Computed values

At the transition-state theory on rev-vdW-DF2//r2SCAN+rVV10 level, the reaction Mo(CO)6 → Mo(CO)5* + CO* at a full inhibitor layer of methanethiol (bound by MeSH → CH3S* + ½ H2; 6.2 per nm²) on clean TiN (100) facet (1.78 nm² cell, gas at 10 Pa) (remark: not checked against measurements; from a constrained structure, not a true saddle; with estimated vibrations) shows a common logarithm of the forward reaction rate coefficient (per second, from the adsorbed state) at 250 °C of -23.2.
According to transition-state theory on HSE06-D3(BJ)//r2SCAN+rVV10, the reaction O-[C3H9Si]* + InMe3 → O-InMe2* + [C3H9Si]Me (InMe3 = trimethylindium) at a full inhibitor layer of (dimethylamino)trimethylsilane (bound by SiMe3(NMe2) + H* → SiC3H9* + C2H7N; 2.5 per nm²) on amorphous HfO2 surface with an OH density of 6.7 nm⁻² (1.19 nm² cell, gas at 10 Pa) (remark: not checked against measurements; from a constrained structure, not a true saddle; one patch of a glass that a learned potential made; with estimated vibrations) has a common logarithm of the forward reaction rate coefficient (per second, from the adsorbed state) at 250 °C of -5.0.
According to transition-state theory on rev-vdW-DF2//r2SCAN+rVV10, the reaction AlMe2(OiPr) → AlMe(OiPr)* + Me* (AlMe2(OiPr) = isopropoxodimethylaluminium) at a full inhibitor layer of butanethiol (bound by BuSH → C4H9S* + ½ H2; 6.1 per nm²) on bare (110) face of tungsten (1.48 nm² cell, gas at 10 Pa) (remark: not checked against measurements; a higher saddle may lie on the way; from a constrained structure, not a true saddle; the inhibitors move aside, over an unknown barrier; with estimated vibrations) has a common logarithm of the forward reaction rate coefficient (per second, from the adsorbed state) at 250 °C of -22.1.
According to transition-state theory on rev-vdW-DF2//r2SCAN+rVV10, the reaction [C6H5N]H* + HfCp(OMe)3 → [C6H5N]Hf(C5H5)(OMe)2* + MeOH (HfCp(OMe)3 = (cyclopentadienyl)trimethoxohafnium) at a full inhibitor layer of aniline (bound by aniline → C6H6N* + ½ H2; 5.4 per nm²), less one molecule per cell, on bare (111) face of copper (1.48 nm² cell, gas at 10 Pa) (remark: not checked against measurements; with estimated vibrations) has a common logarithm of the forward reaction rate coefficient (per second, from the adsorbed state) at 250 °C of -15.9.
At the transition-state theory on HSE06-D3(BJ)//r2SCAN+rVV10 level, the reaction O-[C3H9Si]* + Ni(dmap)2 → O-Ni(dmap)* + [C3H9Si]dmap (Ni(dmap)2 = bis(1-dimethylamino-2-propoxo)nickel) at a full inhibitor layer of (dimethylamino)trimethylsilane (bound by SiMe3(NMe2) + H* → SiC3H9* + C2H7N; 0.7 per nm²) on methylated amorphous SiO2 (a model of SiOCH), with 2.8 Si-CH3 and 1.4 OH per nm² (1.45 nm² cell, gas at 10 Pa) (remark: not checked against measurements; an unconfirmed saddle; one patch of a glass that a learned potential made; the slab may have a lower form; with estimated vibrations) shows a common logarithm of the forward reaction rate coefficient (per second, from the adsorbed state) at 250 °C of -8.0.
According to transition-state theory on optB88-vdW//r2SCAN+rVV10, the reaction MoO2Br2 → MoOBr2* + O* at a full inhibitor layer of butanethiol (bound by BuSH → C4H9S* + ½ H2; 5.9 per nm²) on bare (110) face of molybdenum (1.54 nm² cell, gas at 10 Pa) (remark: not checked against measurements; from a constrained structure, not a true saddle; the adsorbed precursor is ionized, so this holds only at about one per cell; the inhibitors move aside, over an unknown barrier; the top may be a constrained point on the way into the layer; with estimated vibrations) has a common logarithm of the forward reaction rate coefficient (per second, from the adsorbed state) at 400 °C of -6.5.
According to transition-state theory on optB88-vdW//r2SCAN+rVV10, the reaction Ru(tmm)(CO)3 → Ru(tmm)(CO)2* + CO* (Ru(tmm)(CO)3 = tricarbonyl(trimethylenemethane)ruthenium) at a full inhibitor layer of 1-hexene (bound by BuCHCH2 → C6H11* + ½ H2; 4.4 per nm²), less one molecule per cell, on bare (0001) face of ruthenium (1.57 nm² cell, gas at 10 Pa) (remark: not checked against measurements; from a constrained structure, not a true saddle; other bonds change too; the inhibitors move aside, over an unknown barrier; the top may be a constrained point on the way into the layer; the top may be too high; with estimated vibrations) has a common logarithm of the forward reaction rate coefficient (per second, from the adsorbed state) at 250 °C of -7.6.
At the transition-state theory on rev-vdW-DF2//r2SCAN+rVV10 level, the reaction O-H* + Ru(C6H6)(chd) → O-Ru(chd)(C6H6·H)* (Ru(C6H6)(chd) = (benzene)(1,3-cyclohexadiene)ruthenium) on hydroxylated monoclinic ZrO2(-111), with 4.5 bridging OH per nm² (1.33 nm² cell, gas at 10 Pa) (remark: this method missed its lab check on sticking probabilities; a higher saddle may lie on the way; a lower path may exist; with estimated vibrations) shows a common logarithm of the forward reaction rate coefficient (per second, from the adsorbed state) at 250 °C of -8.3.